Crystal & Space group & Case & Method & Remark & Result \\
\hline
SrNi₄Sn₂(101) surface & I4/mcm, #140 & 5.5 Å film & r2SCAN & - & average DOS within approximately ±0.2 eV of the Fermi level 0.781 states/eV per atom \\
Ni₃Sn₂Sb₂(010) surface & Cm, #8 & 6.0 Å film & r2SCAN & - & average DOS within approximately ±0.2 eV of the Fermi level 0.568 states/eV per atom \\
Sc₄ZrRh₅ & P4/mmm, #123 & - & HSE06 & - & average DOS within approximately ±0.2 eV of the Fermi level 0.382 states/eV per atom \\
Au₃Ag₂In(11-20) surface & P-6m2, #187 & 7.4 Å film & HSE12s & - & average DOS within approximately ±0.2 eV of the Fermi level 0.285 states/eV per atom \\
Ta4Nb5Rh & P4/mmm & (110) surface, 9.2 Å film & r2SCAN+rVV10 & - & average DOS within approximately ±0.2 eV of the Fermi level 1.073 states/eV per atom \\
ordered LaGa₀.₈Al₀.₂(110) surface & P4/mmm, #123 & 10.5 Å film & HISS & - & average DOS within approximately ±0.2 eV of the Fermi level 0.446 states/eV per atom \\
Ba3Sr2Pd & Immm & - & r2SCAN & - & average DOS within approximately ±0.2 eV of the Fermi level 0.957 states/eV per atom \\
Sc3Ru2Cu & P4/mmm & (110) surface, 6.8 Å film & HSE06 & doubtful & average DOS within approximately ±0.2 eV of the Fermi level 0.602 states/eV per atom \\
IrRh₂Pt(11-20) surface & R-3m, #166 & 8.1 Å film & vdW-DF-cx & - & average DOS within approximately ±0.2 eV of the Fermi level 1.582 states/eV per atom \\
Ba3Sr4 & I4/mmm & (101) surface, 4.7 Å film & r2SCAN & doubtful & average DOS within approximately ±0.2 eV of the Fermi level 1.575 states/eV per atom \\
Nb₄Ru & C2/m, #12 & - & HSE03+SOC & - & average DOS within approximately ±0.2 eV of the Fermi level 0.638 states/eV per atom \\
Mg₂Ag₃In & P-3m1, #164 & - & LDA & - & average DOS within approximately ±0.2 eV of the Fermi level 0.235 states/eV per atom \\
Ba₂IrO₆(110) surface & Fm-3m, #225 & 8.6 Å film & r2SCAN & - & average DOS within approximately ±0.2 eV of the Fermi level 0.788 states/eV per atom \\
SrPd₂GaSi(100) surface & P4/nmm, #129 & 6.4 Å film & LDA & - & average DOS within approximately ±0.2 eV of the Fermi level 0.553 states/eV per atom \\
Mg₂RhSi(10-10) surface & P6₃/mmc, #194 & 10.8 Å film & r2SCAN+SOC & doubtful & average DOS within approximately ±0.2 eV of the Fermi level 0.373 states/eV per atom \\
Sn₃Ge₄C(11-20) surface & P3m1, #156 & 4.0 Å film & HSE06 & - & average DOS within approximately ±0.2 eV of the Fermi level 0.362 states/eV per atom \\
MnBSi(010) surface & P2₁/m, #11 & 5.7 Å film & PBEsol & - & average DOS within approximately ±0.2 eV of the Fermi level 0.630 states/eV per atom; spin polarization near the Fermi level -4.86 %; maximum atom-resolved spin moment 1.675 Bohr magnetons \\
ScCu₄P₂ & - & thin (11-20)-oriented layer, about 8 Å thick (on the ordered crystal's own axes) & r2SCAN & - & average DOS within approximately ±0.2 eV of the Fermi level 0.219 states/eV per atom \\
Ge₂Si₂C(010) surface & Cm, #8 & 5.4 Å film & LDA & - & average DOS within approximately ±0.2 eV of the Fermi level 0.457 states/eV per atom \\
CaScCu₂Ge₂ & P-3m1, #164 & - & r2SCAN & - & average DOS within approximately ±0.2 eV of the Fermi level 0.397 states/eV per atom \\
Nb₇Ru(100) surface & I4/mmm, #139 & 4.6 Å film & HSE06 & - & average DOS within approximately ±0.2 eV of the Fermi level 1.010 states/eV per atom \\
Rb4Hg2O & C2/m & (010) surface, 10.7 Å film & HSE06 & - & average DOS within approximately ±0.2 eV of the Fermi level 0.465 states/eV per atom \\
RuB(110) surface & I4₁md, #109 & 7.0 Å film & WC & - & average DOS within approximately ±0.2 eV of the Fermi level 0.801 states/eV per atom \\
MgVCo2 & P4/mmm & - & LDA & - & average DOS within approximately ±0.2 eV of the Fermi level 0.838 states/eV per atom; mean Fermi velocity ⟨vF⟩ 2.022 10⁵ m/s; spin polarization near the Fermi level 29.64 %; maximum atom-resolved spin moment 0.547 Bohr magnetons \\